## rhombohedral Sc2MnGeO6 (R3, rhombohedral)
HSE06 hybrid DFT results
calculated E_gap: 3.94 eV

## Sn2Ge3S5 (Immm)
r2SCAN meta-GGA results
calculated E_gap: 0.00 eV

## La3Ag3Si2Ge (P-62m), on the lattice of Gd3Ag3Si2Ge
DFT (PBEsol) results
calculated E_gap: 0.00 eV

## Sn2ZrPbO6 (P4mm)
QSGW results
calculated E_gap: 3.60 eV

## rhombohedral BaAl2GeO6 (R-3, rhombohedral)
DD-r2SCANH results
calculated E_gap: 7.14 eV

## chalcopyrite cadmium tin arsenide
sX-LDA results
calculated E_gap: 0.16 eV
expt.: band gap 0.26 eV (chalcopyrite, 298 K)

## SbTeCl, sheet
GLLB-SC results
calculated E_gap: 2.61 eV

## monoclinic NbW5 (C2/m, monoclinic)
HSE06 hybrid DFT results
calculated E_gap: 0.00 eV

## tetragonal ordered CaSrSi0.5Ge0.5 (P-4m2, tetragonal)
DFT (PBEsol) results
calculated E_gap: 0.33 eV

## rhombohedral Sb4Se3 (R-3m, rhombohedral), +3% (0001) biaxial strain
rev-vdW-DF2 results
calculated E_gap: 0.00 eV

## tetragonal Ta2Ir (I4/mmm, tetragonal)
revTPSS results
calculated E_gap: 0.00 eV

## trigonal CsCaBiBr6 (P-31c, trigonal)
r2SCAN0 results
calculated E_gap: 5.56 eV

## tetragonal La3Ni2C6 (I4/mmm, tetragonal)
HSEsol results
calculated E_gap: 0.00 eV

## Ge6S3Se2Te (Cm)
mTASK results
calculated E_gap: 0.56 eV

## orthorhombic C4H11NO2Se (Pmn21, orthorhombic)
GW (G₀W₀@HSE06) results
calculated E_gap: 7.71 eV

## GeH4 (P212121)
evGW0@PBEsol results
calculated E_gap: 9.17 eV